First-principles data

hybrid DFT (HSE06) gives substitutional defect Fe_Mo in an unsupported 2H-MoS₂ sheet one monolayer thick (remark: such sites, shapes and spins missed their lab check) a separation between the Fe atom and its closest neighbour, S, for q = +2 of 2.31 Å, a Bader charge on Fe (q = +2) of 0.84 e, a separation between the Fe atom and its closest neighbour, S, for q = +1 of 2.31 Å, a Bader charge on Fe (q = +1) of 1.01 e, a separation between the Fe atom and its closest neighbour, S, for q = 0 of 2.31 Å and a Bader charge on Fe (q = 0) of 1.05 e.

hybrid DFT (HSE06) predicts that substrate-free 1L 2H-WS₂ containing an intralayer Fe interstitial (remark: the same atoms are lower as another defect; such sites, shapes and spins missed their lab check) has a separation between the Fe atom and its closest neighbour, S, for q = 0 of 2.14 Å, a Bader charge on Fe (q = 0) of 0.47 e, a spin magnetic moment per supercell, charge state -1 of 1 μ_B, a separation between the Fe atom and its closest neighbour, S, for q = -1 of 2.12 Å and a Bader charge on Fe (q = -1) of 0.50 e.